Calculated properties

HfO2 in the tetragonal P42/nmc phase, in-plane lattice fixed to the polar phase's (111) plane at -1% biaxial strain, most stable orientation of this phase by r²SCAN+rVV10 -> average QTAIM atomic charge of Hf 2.74 e, average QTAIM atomic charge of O -1.37 e
Hf0.5Zr0.5O2 with the monoclinic P21/c crystal structure, in-plane lattice fixed to the polar phase's (001) plane at +3% biaxial strain, most stable orientation of this phase, one Hf16Zr16O64 special quasirandom structure by r²SCAN+rVV10 -> average QTAIM atomic charge of Hf 2.72 e, average QTAIM atomic charge of Zr 2.69 e, average QTAIM atomic charge of O -1.35 e